[r2SCAN+rVV10] Au2BaSe2 (C2/c): atomic volume = 28.9 Å³/atom
[DFT (r2SCAN)] TlPdEu2 (P4/mmm): atomic volume = 27.0 Å³/atom
[hybrid DFT (HSE06)] MoPO4 (Cmcm): theoretical VBM–CBM gap = 3.44 eV
[hybrid DFT (HSE06)] AuLi2Cl3 (R-3m): theoretical direct band gap = 4.65 eV
[DFT (r2SCAN)] Co4MgY4Li (P4/mbm): formation energy = 0.00 eV atom⁻¹
[r2SCAN+rVV10] TaEu2O2N2 (I4/mmm): net magnetization = 1.86 μB per atom
[DFT (r2SCAN)] Na3CoO3 (P-1): net magnetization = 0.00 μB per atom
[DFT (PBE)] TiTa2Co3 (R-3m): net magnetization = 0.00 μB per atom
[DFT (r2SCAN)] GaCaGe (P63/mmc): formation energy = -0.62 eV atom⁻¹
[DFT (r2SCAN)] BaMgTiO4 (P63): net magnetization = 0.00 μB per atom
[DFT (r2SCAN)] SnEu3N (Pm-3m): K_0 = 60 GPa
[r2SCAN+U] OsNiK2O6 (Fm-3m): ρ_calc = 5.81 g/cm3, E_compound − E_competing phases = 49 meV atom⁻¹
[r2SCAN+rVV10, under hydrostatic pressure] europium(II) sulfate (Cmcm): bulk modulus K under hydrostatic loading = 62 GPa
[r2SCAN+U] CaMoF6 (P21/c): atomic volume = 17.5 Å³/atom
[r2SCAN+U] MnOHF (Pmn21): net magnetization = 0.00 μB per atom
[r2SCAN linear response, mean field] Sr2Fe2O5 (Cmmm): linear-response MFA antiferromagnetic transition temperature T_N = 1189 K